According to SevenNet-0 (machine-learned potential), the neutral oxygen vacancy (VO) (site 2 of 2) in orthorhombic GeSiO4 (C222_1) (vs. pure elements, 24 atoms/cell) has an energy of formation of 4.25 eV.
At the PBEsol level, monoclinic HfZrS4 (P2/m) (remark: doubtful: it includes the strain energy of another functional's geometry) shows a formation energy per atom of -1.60 eV atom⁻¹.
According to HSE06@PBE, a (110) slab of SrS (strontium monosulfide) (thickness ~8 Å, Ba replacing the outermost Sr atoms) has an E_vac − E_CBM of 1.23 eV.
According to rev-vdW-DF2, Sn substituting for Al (site 1 of 4) in Al4HfZrC5 (R3m) (1 in 12) has a N(E) within ~0.4 eV of EF of 0.095 states/eV per atom.
According to AM05, orthorhombic HfTiV2O8 (C222) (remark: doubtful: it includes the strain energy of another functional's geometry) has a formation energy referenced to the I-4m2 phases of TiVO4 and HfVO4 of -0.067 meV per atom.
According to PBEsol, the (001) surface of ZrAs2 (Pnma) (9.0 Å film) (remark: doubtful) has a N(E) within ~0.2 eV of EF of 0.106 states/eV per atom.
At the PBEsol level, monoclinic Hf5NbN6 (C2/m) shows a formation energy per atom of -1.84 eV atom⁻¹.
At the r²SCAN level, monoclinic PtNiGeSi (P2_1/m) shows a N(E) within ~0.2 eV of EF of 0.343 states/eV per atom.
At the PBEsol level, rhombohedral Sn4S6TeSe (R3m) shows a formation energy per atom of -0.37 eV atom⁻¹.
According to HSE06, a neutral B-on-Al antisite (site 2 of 3) in Al3B5N8 (Cm) (32-atom cell) has a calculated width of the largest electronic gap close to EF of 4.193 eV and a calculated HOMO-LUMO gap of 4.193 eV.
According to LDA, boron substituting for carbon (BC) in monoclinic Si2CO6 (C2) (1 in every 4 substituted) has an a of 7.537 Å, a b-axis lattice constant of 4.812 Å, a c of 5.038 Å, an average distance from the dopant site to its 4 nearest neighbors of 1.444 Å and a volume change per atom of 1.633 %.
According to PBEsol, carbon substituting for nitrogen (CN) in wurtzite aluminium nitride (1 in every 18 substituted) has a net magnetic moment of the simulation cell (spin only) of 0.998 μB and a largest atomic spin magnetic moment of 0.274 μB.
At the PBEsol level, Cs2InAlBr4Cl2 (I4/mmm) shows a volume per atom of 33.0 A^3/atom.
According to PBEsol, cubic Cs3Ba (Fm-3m) has a volume per atom of 90.8 A^3/atom.
At the HSE06@PBE level, a (110) slab of CdS (cadmium(II) sulfide) (thickness ~15 Å, Te replacing the outermost S atoms) shows an E_vac − E_CBM of 4.13 eV.
At the PET-OMat-S (machine-learned potential) level, the (110) surface of rock-salt PbTe (Fm-3m) (18.2 Å film) shows a surface energy γ of 0.22 J/m².
At the r²SCAN level, the neutral tellurium vacancy (VTe) (next to 4 Te and 2 Zr) in a sheet of ZrTe5 (zirconium pentatelluride) (36-atom host supercell, Zr-rich regime) (remark: doubtful: it includes the strain energy of another functional's geometry) shows an energy of formation of 1.02 eV.
At the revPBE level, a (001)-oriented surface of monoclinic Au3Cd2 (C2/m) (4.7 Å thick) (remark: doubtful) shows a N(E) within ~0.2 eV of EF of 0.248 states/eV per atom.
According to SevenNet-l3i5 (machine-learned potential), the (100) surface of HfO2 (P42/nmc) (19.5 Å film) has a surface energy γ of 1.10 J/m².
According to PBEsol, hafnium substituting for tantalum (HfTa) in orthorhombic Ta2O5 (tantalum(V) oxide) (Pbam) (1 in every 8 substituted) has an a of 5.913 Å, a b-axis lattice constant of 12.05 Å, a c of 3.667 Å, an average distance from the dopant site to its 5 nearest neighbors of 2.003 Å and a volume change per atom of 7.231 %.
According to PW91, a (0001)-oriented surface of trigonal FeCo2 (P-3m1) (18.5 Å thick) has a net spin moment of 1.95 μB per atom.
According to PET-OMat-S+D3(BJ) (machine-learned potential), trigonal Sn2PtS4Se2 (P3m1) has a bulk modulus B0 of 45 GPa.
At the PBE level, the (001) surface of FeB-type TiSi (Pnma) (4.9 Å film) shows a WF of 4.34 eV.
At the PBE level, the (010) surface of AgAlSeTe (Cc) (4.4 Å film) shows a VBM depth below vacuum of 5.94 eV.